Crystal	System	Method	Remark	Result
an SnS-type monolayer of GeS	at +2% biaxial strain, relaxed from a polar start	r2SCAN+rVV10	not checked against measurements	valence band maximum relative to the vacuum above (at Γ) -5.382 eV; conduction band minimum relative to the vacuum above (at 0.77 of the way from Γ to Y) -3.291 eV
AbA BaB stacking configuration of the H-WSTe-on-MoSe2 bilayer (Te-W-S, Te facing MoSe2)	bottom-up stacking notation, uppercase anions, strained into a commensurate 1×1 cell	HSE06 on r2SCAN+rVV10 geometries	not checked against measurements	valence band maximum relative to the vacuum above (at Γ) -6.160 eV; share of the valence band maximum on layer 1 from the bottom 2 %; share of the valence band maximum on layer 2 from the bottom 98 %; conduction band minimum relative to the vacuum above (at K) -5.329 eV; share of the conduction band minimum on layer 1 from the bottom 100 %; share of the conduction band minimum on layer 2 from the bottom 0.00 %
a 5-layer stack of WSe2 in AbA BcB AbA BcB CaC stacking	sites lettered from the bottom, anions in capitals	HSE06 on r2SCAN+rVV10 geometries	not checked against measurements	valence band maximum relative to the vacuum above (at Γ) -5.299 eV; share of the valence band maximum on layer 1 from the bottom 4 %; share of the valence band maximum on layer 2 from the bottom 22 %; share of the valence band maximum on layer 3 from the bottom 33 %; share of the valence band maximum on layer 4 from the bottom 31 %; share of the valence band maximum on layer 5 from the bottom 9 %
single-layer GaTe with a GaSe-type structure stacked on polar single-layer α-In2Se3	1×1 on 1×1 cells, the polar layer strained to fit, the polar layer's dipole away from GaSe-type GaTe, which lies on its sixfold side	optB86b-vdW	not checked against measurements	valence band maximum relative to the vacuum above -5.286 eV; conduction band minimum relative to the vacuum above -5.099 eV
3-layer stack of MoSi2N4 in AbBcBbA BaAcAaB AbBcBbA stacking	atomic planes listed from the bottom, A/B/C for anions and a/b/c for cations	optB86b-vdW	not checked against measurements	valence band maximum relative to the vacuum above -5.462 eV; conduction band minimum relative to the vacuum above -3.790 eV
4-layer stack of InSe in AbbA BccB AbbA BaaB stacking	atomic planes listed from the bottom, A/B/C for anions and a/b/c for cations	rev-vdW-DF2 with spin-orbit coupling	not checked against measurements	valence band maximum relative to the vacuum above (at 0.15 of the way from Γ to K) -5.612 eV; share of the valence band maximum on layer 1 from the bottom 17 %; share of the valence band maximum on layer 2 from the bottom 36 %; share of the valence band maximum on layer 3 from the bottom 34 %; share of the valence band maximum on layer 4 from the bottom 14 %; conduction band minimum relative to the vacuum above (at Γ) -5.026 eV
monolayer Ga2S3 in the α-In2Se3 structure	biaxially strained by +4%, initialized in a polar state and then relaxed, six-coordinate metal layer above the four-coordinate one	LDA	not checked against measurements	valence band maximum relative to the vacuum above -7.161 eV; conduction band minimum relative to the vacuum above -5.793 eV
a 3-layer stack of WS2 in AbA BcB CaC stacking	sites lettered from the bottom, anions in capitals	LDA	not checked against measurements	valence band maximum relative to the vacuum above -5.424 eV; conduction band minimum relative to the vacuum above -4.326 eV
antiparallel two-layer stack with ZrSe2 below, HfSe2 above and atomic planes ordered AbC BaC from the bottom up	bottom-up stacking notation, uppercase anions, strained into a commensurate 1×1 cell	optB86b-vdW	not checked against measurements	valence band maximum relative to the vacuum above -5.649 eV; conduction band minimum relative to the vacuum above -5.369 eV
SnS2 on GaS (antiparallel heterobilayer, AbbA BaC stacking)	bottom-up stacking notation, uppercase anions, strained into a commensurate 1×1 cell	HSE06 on r2SCAN+rVV10 geometries	not checked against measurements	valence band maximum relative to the vacuum above (at 0.24 of the way from Γ to K) -6.673 eV; share of the valence band maximum on layer 1 from the bottom 93 %; share of the valence band maximum on layer 2 from the bottom 7 %; conduction band minimum relative to the vacuum above (at M) -4.902 eV; share of the conduction band minimum on layer 1 from the bottom 2 %; share of the conduction band minimum on layer 2 from the bottom 98 %
monolayer WSe2 on a polar monolayer of α-In2Se3-type Ga2Se3	2×2 on √3×√3 cells, rotated by 30°, the polar layer strained to fit, the polar layer's dipole away from WSe2, which lies on its sixfold side	rev-vdW-DF2 with spin-orbit coupling	not checked against measurements; rough, as the gap is nearly or fully closed	valence band maximum relative to the vacuum above (at K in the supercell's folded zone) -5.101 eV; share of the valence band maximum on layer 1 from the bottom 2 %; share of the valence band maximum on layer 2 from the bottom 98 %; conduction band minimum relative to the vacuum above (at Γ in the supercell's folded zone) -5.016 eV; share of the conduction band minimum on layer 1 from the bottom 87 %; share of the conduction band minimum on layer 2 from the bottom 13 %
4-layer stack of BN in Ab Ca Ac Cb stacking	atomic planes listed from the bottom, A/B/C for anions and a/b/c for cations	r2SCAN+rVV10	not checked against measurements	valence band maximum relative to the vacuum above (at 0.93 of the way from Γ to K) -5.990 eV; share of the valence band maximum on layer 1 from the bottom 5 %; share of the valence band maximum on layer 2 from the bottom 45 %; share of the valence band maximum on layer 3 from the bottom 45 %; share of the valence band maximum on layer 4 from the bottom 5 %; conduction band minimum relative to the vacuum above (at M) -1.052 eV
WSSe/MoSe2 bilayer (AbA CaC stacking, top layer ordered S-W-Se from the interface outward)	bottom-up stacking notation, uppercase anions, strained into a commensurate 1×1 cell	HSE06 on r2SCAN+rVV10 geometries	not checked against measurements	valence band maximum relative to the vacuum above (at Γ) -4.903 eV; share of the valence band maximum on layer 1 from the bottom 53 %; share of the valence band maximum on layer 2 from the bottom 47 %; conduction band minimum relative to the vacuum above (at K) -3.443 eV; share of the conduction band minimum on layer 1 from the bottom 0.00 %; share of the conduction band minimum on layer 2 from the bottom 100 %
1L PtSe2 on 1L SnS2 with parallel alignment and AbC-AbC stacking order	bottom-up stacking notation, uppercase anions, strained into a commensurate 1×1 cell	rev-vdW-DF2 with spin-orbit coupling	not checked against measurements	valence band maximum relative to the vacuum above (at 0.31 of the way from Γ to K) -5.632 eV; share of the valence band maximum on layer 1 from the bottom 13 %; share of the valence band maximum on layer 2 from the bottom 87 %; conduction band minimum relative to the vacuum above (at M) -5.439 eV; share of the conduction band minimum on layer 1 from the bottom 91 %; share of the conduction band minimum on layer 2 from the bottom 9 %
2L SnSe2 with antiparallel AbC-AcB stacking order	compressive normal stress of 2 GPa across the layers, letters run bottom to top, capital letters denote anions	rev-vdW-DF2 with spin-orbit coupling	not checked against measurements	valence band maximum relative to the vacuum above (at 0.39 of the way from Γ to K) -5.989 eV; share of the valence band maximum on layer 1 from the bottom 51 %; share of the valence band maximum on layer 2 from the bottom 49 %; conduction band minimum relative to the vacuum above (at M) -5.490 eV; share of the conduction band minimum on layer 1 from the bottom 32 %; share of the conduction band minimum on layer 2 from the bottom 68 %
an NbOI2-type monolayer of NbOCl2	at +4% biaxial strain, relaxed from a polar start	r2SCAN	not checked against measurements	valence band maximum relative to the vacuum above -6.087 eV; conduction band minimum relative to the vacuum above -4.767 eV